crystal, symmetry, method, result
Pb4ZnS5, I4, hybrid DFT (HSE06), density 6.997 g/cm³; mean distance to the nearest neighbour 2.624 Å; lattice constant a 9.148 Å; lattice constant c 5.981 Å; mean distance from the Zn site to its 5 nearest neighbours 2.543 Å
Ag2CdGeCl6, R3, DFT (r2SCAN), density 4.195 g/cm³; mean distance to the nearest neighbour 2.616 Å; lattice constant a 6.798 Å; lattice constant c 18.20 Å; mean distance from the Cd site to its 6 nearest neighbours 2.645 Å